crystal & case & method & remark & ¹⁷O quadrupolar coupling constant C_Q [MHz] & EFG tensor asymmetry \\
\hline
amorphous InGaZnO4 & O atom (bonded to 3 In and 1 Zn; 3.44 Å from the defect) at an O vacancy holding one H (charge +1; as H on metal; the missing O was bonded to 1 In, 1 Ga and 1 Zn; nearest metals Ga at 2.0 Å, Zn at 2.0 Å, In at 2.5 Å, Zn at 3.2 Å and In at 3.4 Å) & r2SCAN meta-GGA & such values missed their lab check; a learned potential made the glass & 4.31 & 0.35 \\